PBEsol run on PtAu (Fd-3m) finished: theoretical band gap = 0.00 eV; vs measured: Au0.5Pt0.5 (alloy): band gap 0 eV (metallic, no gap)
HSEsol run on Hf3Si3N8 (Pm, no. 6) finished: theoretical band gap = 3.34 eV